{"formula": "hexagonal Ag5 Sb1", "sg": "P-62m, hexagonal", "xc": "r2SCAN meta-GGA", "Ag 4d orbital occupancy per atom": 9.9, "E_F-referenced center of mass of the occupied Ag 4d partial DOS [eV]": -4.80, "Sb 5s orbital occupancy per atom": 1.8, "E_F-referenced center of mass of the occupied Sb 5s partial DOS [eV]": -9.46, "Sb 5p orbital occupancy per atom": 3.9, "E_F-referenced center of mass of the occupied Sb 5p partial DOS [eV]": -3.53}
{"formula": "LaPO4", "sg": "P21/c", "xc": "r2SCAN meta-GGA", "La 5d orbital occupancy per atom": 1.0, "La 5d-band center vs. VBM (occupied states) [eV]": -3.15, "La 4f orbital occupancy per atom": 0.2, "La 4f-band center vs. VBM (occupied states) [eV]": -1.99, "P 3p orbital occupancy per atom": 1.0, "P 3p-band center vs. VBM (occupied states) [eV]": -4.80}
{"formula": "Sc4BiSb2Se", "sg": "P2/m", "xc": "r2SCAN meta-GGA", "Sc 3d orbital occupancy per atom": 1.8, "E_F-referenced center of mass of the occupied Sc 3d partial DOS [eV]": -2.72, "Bi 6s orbital occupancy per atom": 1.7, "E_F-referenced center of mass of the occupied Bi 6s partial DOS [eV]": -11.57, "Bi 6p orbital occupancy per atom": 4.0, "E_F-referenced center of mass of the occupied Bi 6p partial DOS [eV]": -2.89}
{"formula": "orthorhombic Ag8 Ba2 Se7", "sg": "Pmn2_1, orthorhombic", "xc": "r2SCAN meta-GGA", "Ag 4d orbital occupancy per atom": 9.8, "Ag 4d-band center vs. VBM (occupied states) [eV]": -3.87, "Ba 5p orbital occupancy per atom": 6.0, "Ba 5p-band center vs. VBM (occupied states) [eV]": -13.07, "Se 4p orbital occupancy per atom": 4.9, "Se 4p-band center vs. VBM (occupied states) [eV]": -2.73}
{"formula": "SrIrZnGa", "sg": "R3m", "xc": "r2SCAN meta-GGA", "Ga 4p orbital occupancy per atom": 2.8, "E_F-referenced center of mass of the occupied Ga 4p partial DOS [eV]": -3.10}
{"formula": "C14H30N2O14", "sg": "P-1", "xc": "r2SCAN+rVV10", "N 2p orbital occupancy per atom": 3.3, "N 2p-band center vs. VBM (occupied states) [eV]": -6.98}
{"formula": "hexagonal ordered Ba0.5Ca0.5Pt4B", "sg": "P6/mmm, hexagonal", "xc": "r2SCAN meta-GGA", "Ba 5p orbital occupancy per atom": 6.0, "E_F-referenced center of mass of the occupied Ba 5p partial DOS [eV]": -12.53, "Pt 5d orbital occupancy per atom": 9.0, "E_F-referenced center of mass of the occupied Pt 5d partial DOS [eV]": -3.23, "B 2p orbital occupancy per atom": 2.6, "E_F-referenced center of mass of the occupied B 2p partial DOS [eV]": -5.31}
{"formula": "monoclinic Ga3 Pt1 Y3", "sg": "C2/m, monoclinic", "xc": "r2SCAN meta-GGA", "Y 4d orbital occupancy per atom": 1.9, "E_F-referenced center of mass of the occupied Y 4d partial DOS [eV]": -1.99, "Pt 5d orbital occupancy per atom": 8.9, "E_F-referenced center of mass of the occupied Pt 5d partial DOS [eV]": -3.53, "Ga 4s orbital occupancy per atom": 1.1, "E_F-referenced center of mass of the occupied Ga 4s partial DOS [eV]": -6.39}
{"formula": "tetragonal ordered RhGa0.5Al0.5", "sg": "P4/mmm, tetragonal", "xc": "r2SCAN meta-GGA", "Rh 4d orbital occupancy per atom": 8.5, "E_F-referenced center of mass of the occupied Rh 4d partial DOS [eV]": -3.50, "Ga 4s orbital occupancy per atom": 0.9, "E_F-referenced center of mass of the occupied Ga 4s partial DOS [eV]": -8.58, "Ga 4p orbital occupancy per atom": 2.1, "E_F-referenced center of mass of the occupied Ga 4p partial DOS [eV]": -5.00}
{"formula": "rhombohedral F6 Ni1 Pb1", "sg": "R-3, rhombohedral", "xc": "r2SCAN+U", "F 2p orbital occupancy per atom": 5.6, "F 2p-band center vs. VBM (occupied states) [eV]": -2.60}
{"formula": "trigonal Al2 Ba3 Mo1 O8", "sg": "P-3m1, trigonal", "xc": "r2SCAN+U", "Ba 5p orbital occupancy per atom": 5.9, "Ba 5p-band center vs. VBM (occupied states) [eV]": -11.54, "Al 3p orbital occupancy per atom": 0.8, "Al 3p-band center vs. VBM (occupied states) [eV]": -3.86, "Mo 4d orbital occupancy per atom": 3.8, "Mo 4d-band center vs. VBM (occupied states) [eV]": -3.83}
{"formula": "monoclinic As4 Hf1 Ni2 Pd2 Ti2", "sg": "Pm, monoclinic", "xc": "r2SCAN meta-GGA", "Hf 5d orbital occupancy per atom": 3.1, "E_F-referenced center of mass of the occupied Hf 5d partial DOS [eV]": -3.28, "Ti 3d orbital occupancy per atom": 2.9, "E_F-referenced center of mass of the occupied Ti 3d partial DOS [eV]": -2.30, "Ni 3d orbital occupancy per atom": 8.9, "E_F-referenced center of mass of the occupied Ni 3d partial DOS [eV]": -2.33}
{"formula": "monoclinic Ge2 Pd1 Ti2", "sg": "C2/m, monoclinic", "xc": "r2SCAN meta-GGA", "Ti 3d orbital occupancy per atom": 2.9, "E_F-referenced center of mass of the occupied Ti 3d partial DOS [eV]": -1.70, "Pd 4d orbital occupancy per atom": 9.2, "E_F-referenced center of mass of the occupied Pd 4d partial DOS [eV]": -4.15, "Ge 4s orbital occupancy per atom": 1.4, "E_F-referenced center of mass of the occupied Ge 4s partial DOS [eV]": -9.52}
{"formula": "hexagonal Mn1 Ni6 Sn1", "sg": "P-6m2, hexagonal", "xc": "r2SCAN meta-GGA", "Mn 3d orbital occupancy per atom": 5.6, "E_F-referenced center of mass of the occupied Mn 3d partial DOS [eV]": -2.76, "Ni 3d orbital occupancy per atom": 8.9, "E_F-referenced center of mass of the occupied Ni 3d partial DOS [eV]": -2.06, "Sn 5s orbital occupancy per atom": 1.4, "E_F-referenced center of mass of the occupied Sn 5s partial DOS [eV]": -8.92}
{"formula": "monoclinic Ag1 Fe2 Pd8", "sg": "C2/m, monoclinic", "xc": "r2SCAN meta-GGA", "Fe 3d orbital occupancy per atom": 6.3, "E_F-referenced center of mass of the occupied Fe 3d partial DOS [eV]": -4.03, "Pd 4d orbital occupancy per atom": 9.4, "E_F-referenced center of mass of the occupied Pd 4d partial DOS [eV]": -2.74, "Ag 4d orbital occupancy per atom": 9.8, "E_F-referenced center of mass of the occupied Ag 4d partial DOS [eV]": -4.40}
{"formula": "cubic Ag1 In1 Pt1 Rh1", "sg": "F-43m, cubic", "xc": "r2SCAN meta-GGA", "In 5s orbital occupancy per atom": 1.2, "E_F-referenced center of mass of the occupied In 5s partial DOS [eV]": -6.33, "In 5p orbital occupancy per atom": 2.1, "E_F-referenced center of mass of the occupied In 5p partial DOS [eV]": -3.76}